Computed values

Ru2CoAl4 (P4/mmm) by HSE06 => calculated band gap 0.00 eV
Rh$_{4}$Zn$_{3}$As (I4/mmm, no. 139), using the Rh$_{4}$Zn$_{3}$Sb cell parameters by PBEsol => calculated band gap 0.00 eV
C4H8N10S8 (P-1) by r2SCAN+D4 => calculated band gap 1.16 eV
Mn$_{2}$PdAu$_{3}$ (Cmmm, no. 65) by r2SCAN => calculated band gap 0.00 eV
SnNBr (R-3m) by DSH => calculated band gap 2.00 eV
Ti4IrRh3As4 (P-43m), on the lattice of Hf4IrRh3As4 by MN15-L => calculated band gap 1.06 eV
C$_{8}$H$_{5}$ClN$_{4}$ (P$\bar{1}$, no. 2), (001)-plane biaxial strain: +1% by r2SCAN+D3(BJ) => calculated band gap 3.00 eV
Cu2PbTe3 (Imm2), at 2 GPa by optB86b-vdW => calculated band gap 0.00 eV
ScCu (Pm$\bar{3}$m, no. 221), using the ScAg cell parameters by LDA => calculated band gap 0.00 eV; vs expt.: unstrained ScCu (CsCl type, Pm-3m): band gap = 0 eV (a metal, no gap)
AlSb$_{2}$Se (P$\bar{1}$, no. 2), using the InSb$_{2}$Se cell parameters by r2SCAN => calculated band gap 0.98 eV
ordered Mo$_{0.5}$W$_{0.5}$S$_{1.5}$Se$_{0.5}$ (R3m, no. 160) by vdW-DF2 => calculated band gap 0.88 eV
C6H10O6 (C2), at 6 GPa by HSE06+D3(BJ) => calculated band gap 5.78 eV